{"compound": "Rh(CH3C(O)CHC(CH2)O)(C2H4)2 adsorbed on a (111)-oriented rhodium substrate", "method": "rev-vdW-DF2", "shortest rhodium-rhodium bond from adsorbate to surface [Å]": 2.58, "minimum adsorbate–surface C–Rh distance [Å]": 2.12, "minimum adsorbate–surface H–Rh distance [Å]": 2.00, "minimum adsorbate–surface O–Rh distance [Å]": 2.12, "maximum Rh-C bond length within the adsorbate [Å]": 2.17, "longest C-C bond length in the adsorbate [Å]": 1.51}